H-covered Si(001)-2×1, reaction Si2H6(g) + H* → Si2H5* + H2(g) (exchange with a surface group; the molecule's Si atom gives one of its own H atoms to the leaving group, and takes the surface's) at a surface Si atom, 2.36 nm² cell / transition-state theory on ωB97M-V//r2SCAN+rVV10 with a CCSD(T) cluster correction (remark: not checked against measurements) / log10 of the rate of crossing the barrier in s⁻¹ (from the gas at 1 Torr, per free site, 400 °C): -11.0 / log10 of the rate of crossing the barrier in s⁻¹ (from the gas at 1 Torr, per free site, 600 °C): -7.6 / log10 of the rate of crossing the barrier in s⁻¹ (from the gas at 1 Torr, per free site, 800 °C): -5.4 / log10 of the rate of crossing the barrier in s⁻¹ (from the gas at 1 Torr, per free site, 1000 °C): -3.8 / log10 of the rate constant of crossing the barrier in s⁻¹ (from the adsorbed state, 400 °C): -3.5 / log10 of the rate constant of crossing the barrier in s⁻¹ (from the adsorbed state, 600 °C): 0.5
β-Si₃N₄ (0001) surface with NH₂ and NH densities of 6.0 and 6.0 nm⁻², respectively, reaction N-H* + AlMe3 → N-AlMe2* + CH4 (first ligand exchange), 1.50 nm² cell / transition-state theory on ωB97M-V//r2SCAN+rVV10 (remark: r2SCAN+rVV10 missed its lab check on barriers) / log10 of the rate of crossing the barrier in s⁻¹ (from the gas at 1 Torr, per free site, 300 °C): 0.1 / log10 of the rate of crossing the barrier in s⁻¹ (from the gas at 1 Torr, per free site, 400 °C): 0.0 / log10 of the rate constant of crossing the barrier in s⁻¹ (from the adsorbed state, 100 °C): -4.4 / log10 of the rate constant of crossing the barrier in s⁻¹ (from the adsorbed state, 200 °C): -0.8 / log10 of the rate constant of crossing the barrier in s⁻¹ (from the adsorbed state, 300 °C): 1.6 / log10 of the rate constant of crossing the barrier in s⁻¹ (from the adsorbed state, 400 °C): 3.2
geminal-silanol-terminated α-quartz SiO₂(0001) (9.7 OH nm⁻²), etch step (*O)2SiF2 + H2(g) → (*O)SiHF2 + *OH (H2 breaking the Si-O back bond), 1.44 nm² cell / transition-state theory on r2SCAN+rVV10 (remark: this method missed its lab check on barriers; a higher saddle may lie on the way; a lower path may exist) / log10 of the rate of crossing the barrier in s⁻¹ (from the gas at 1 Torr, per free site, 25 °C): -37.7 / log10 of the rate of crossing the barrier in s⁻¹ (from the gas at 1 Torr, per free site, 250 °C): -19.8 / log10 of the rate of crossing the barrier in s⁻¹ (from the gas at 1 Torr, per free site, 600 °C): -10.3
otherwise H-passivated Si(001)-2×1 surface, reaction Ge2H6(g) → GeH3* + GeH3* (dissociative adsorption; GeH3 goes to the Si atom and GeH3 to the C atom) at the two atoms of one dimer (bare Si and bare C), 2.36 nm² cell / transition-state theory on rev-vdW-DF2//r2SCAN+rVV10 (remark: r2SCAN+rVV10 missed its lab check on barriers) / log10 of the rate of crossing the barrier in s⁻¹ (from the gas at 1 Torr, per free site, 400 °C): 0.6 / log10 of the rate of crossing the barrier in s⁻¹ (from the gas at 1 Torr, per free site, 600 °C): 0.9 / log10 of the rate of crossing the barrier in s⁻¹ (from the gas at 1 Torr, per free site, 800 °C): 1.2 / log10 of the rate of crossing the barrier in s⁻¹ (from the gas at 1 Torr, per free site, 1000 °C): 1.3 / log10 of the rate constant of crossing the barrier in s⁻¹ (from the adsorbed state, 400 °C): 8.7 / log10 of the rate constant of crossing the barrier in s⁻¹ (from the adsorbed state, 600 °C): 9.5
Ge(001)-2x1:H, reaction Si2H6(g) + H* → SiH3* + SiH4(g) (exchange with a surface group; the two bonds swap partners) at a surface Ge atom, 2.56 nm² cell / transition-state theory on rev-vdW-DF2//r2SCAN+rVV10 (remark: not checked against measurements) / log10 of the rate of crossing the barrier in s⁻¹ (from the gas at 1 Torr, per free site, 300 °C): -12.3 / log10 of the rate of crossing the barrier in s⁻¹ (from the gas at 1 Torr, per free site, 400 °C): -10.0 / log10 of the rate of crossing the barrier in s⁻¹ (from the gas at 1 Torr, per free site, 500 °C): -8.3 / log10 of the rate constant of crossing the barrier in s⁻¹ (from the adsorbed state, 300 °C): -4.2 / log10 of the rate constant of crossing the barrier in s⁻¹ (from the adsorbed state, 400 °C): -1.6 / log10 of the rate constant of crossing the barrier in s⁻¹ (from the adsorbed state, 500 °C): 0.3
clean Ge(001)-2×1, with its top layer of Si, reaction Si2H6(g) → Si2H5* + H* (dissociative adsorption) at the two atoms of one dimer (bare Si and bare Si), 2.56 nm² cell / transition-state theory on rev-vdW-DF2//r2SCAN+rVV10 (remark: r2SCAN+rVV10 missed its lab check on barriers) / log10 of the rate of crossing the barrier in s⁻¹ (from the gas at 1 Torr, per free site, 300 °C): 3.1 / log10 of the rate of crossing the barrier in s⁻¹ (from the gas at 1 Torr, per free site, 400 °C): 2.8 / log10 of the rate of crossing the barrier in s⁻¹ (from the gas at 1 Torr, per free site, 500 °C): 2.6 / log10 of the rate constant of crossing the barrier in s⁻¹ (from the adsorbed state, 300 °C): 9.5 / log10 of the rate constant of crossing the barrier in s⁻¹ (from the adsorbed state, 400 °C): 9.8 / log10 of the rate constant of crossing the barrier in s⁻¹ (from the adsorbed state, 500 °C): 10.0
Ge(001)-2x1:Cl, reaction H2(g) + Cl* → H* + HCl(g) (exchange with a surface group; the two bonds swap partners) at a surface Sn atom next to Ge, 2.56 nm² cell / transition-state theory on ωB97M-V//r2SCAN+rVV10 (remark: not checked against measurements) / log10 of the rate of crossing the barrier in s⁻¹ (from the gas at 1 Torr, per free site, 300 °C): -12.5 / log10 of the rate of crossing the barrier in s⁻¹ (from the gas at 1 Torr, per free site, 400 °C): -10.0 / log10 of the rate of crossing the barrier in s⁻¹ (from the gas at 1 Torr, per free site, 500 °C): -8.2